formula, system, method, energy barrier for the surface reaction from the adsorbed initial state [eV]
conversion of adsorbed (CH₃)₂NNH₂ to adsorbed CH₃N(CH₂)NH₂ plus adsorbed hydrogen on Ru(0001) covered beforehand by 0.6 p-cymene per nm², "1.59 nm² cell, cymene: p-cymene", RPBE//rev-vdW-DF2, 0.71